DFT results

an isolated pair of neutral Al and Te atoms, lowest electronic state found, classical scattering by the repulsive part of the potential, by centre-of-mass energy by scalar-relativistic MP2 (remark: not checked against measurements) -> diffusion cross-section Q⁽¹⁾ at E = 100 eV 3.99 Å², diffusion cross-section Q⁽¹⁾ at E = 300 eV 2.37 Å²
isolated system of one neutral krypton atom and one neutral thallium atom, energies in the center-of-mass system, classical scattering by the repulsive branch of the lowest state identified by scalar-relativistic PBE0 (remark: not checked against measurements) -> diffusion cross-section Q⁽¹⁾ at E = 100 eV 5.48 Å², diffusion cross-section Q⁽¹⁾ at E = 300 eV 3.46 Å², diffusion cross-section Q⁽¹⁾ at E = 1000 eV 1.97 Å², diffusion cross-section Q⁽¹⁾ at E = 3000 eV 1.07 Å²
isolated system of one neutral barium atom and one neutral bismuth atom, energies in the center-of-mass system, classical scattering by the repulsive branch of the lowest state identified by scalar-relativistic PBE0 (remark: not checked against measurements) -> diffusion cross-section Q⁽¹⁾ at E = 100 eV 6.75 Å², diffusion cross-section Q⁽¹⁾ at E = 300 eV 4.24 Å², diffusion cross-section Q⁽¹⁾ at E = 1000 eV 2.41 Å², diffusion cross-section Q⁽¹⁾ at E = 3000 eV 1.34 Å²
isolated system of one neutral scandium atom and one neutral hafnium atom, energies in the center-of-mass system, classical scattering by the repulsive branch of the lowest state identified by scalar-relativistic r2SCAN (remark: not checked against measurements) -> diffusion cross-section Q⁽¹⁾ at E = 100 eV 4.12 Å², diffusion cross-section Q⁽¹⁾ at E = 300 eV 2.59 Å², diffusion cross-section Q⁽¹⁾ at E = 1000 eV 1.44 Å², diffusion cross-section Q⁽¹⁾ at E = 3000 eV 0.762 Å²
isolated system of one neutral beryllium atom and one neutral ruthenium atom, energies in the center-of-mass system, classical scattering by the repulsive branch of the lowest state identified by scalar-relativistic CCSD(T) (remark: not checked against measurements) -> diffusion cross-section Q⁽¹⁾ at E = 100 eV 2.14 Å², diffusion cross-section Q⁽¹⁾ at E = 300 eV 1.19 Å², diffusion cross-section Q⁽¹⁾ at E = 1000 eV 0.534 Å², diffusion cross-section Q⁽¹⁾ at E = 3000 eV 0.223 Å²
isolated system of one neutral beryllium atom and one neutral molybdenum atom, energies in the center-of-mass system, classical scattering by the repulsive branch of the lowest state identified by scalar-relativistic r2SCAN (remark: not checked against measurements) -> diffusion cross-section Q⁽¹⁾ at E = 100 eV 2.21 Å², diffusion cross-section Q⁽¹⁾ at E = 300 eV 1.20 Å², diffusion cross-section Q⁽¹⁾ at E = 1000 eV 0.532 Å², diffusion cross-section Q⁽¹⁾ at E = 3000 eV 0.216 Å²
neutral Xe atom interacting with a second neutral Xe atom in vacuum, energies in the center-of-mass system, classical scattering by the repulsive branch of the lowest state identified by scalar-relativistic ωB97M-V (remark: the same calculation in r2SCAN missed its lab check on noble gases' repulsion below 80 eV) -> diffusion cross-section Q⁽¹⁾ at E = 100 eV 7.09 Å², diffusion cross-section Q⁽¹⁾ at E = 300 eV 4.16 Å², diffusion cross-section Q⁽¹⁾ at E = 1000 eV 2.22 Å², diffusion cross-section Q⁽¹⁾ at E = 3000 eV 1.16 Å²
isolated system of one neutral carbon atom and one neutral ruthenium atom, energies in the center-of-mass system, classical scattering by the repulsive branch of the lowest state identified by scalar-relativistic MP2 (remark: not checked against measurements; far from CCSD(T), as second order isn't enough) -> diffusion cross-section Q⁽¹⁾ at E = 100 eV 2.29 Å², diffusion cross-section Q⁽¹⁾ at E = 300 eV 1.43 Å², diffusion cross-section Q⁽¹⁾ at E = 1000 eV 0.685 Å², diffusion cross-section Q⁽¹⁾ at E = 3000 eV 0.302 Å²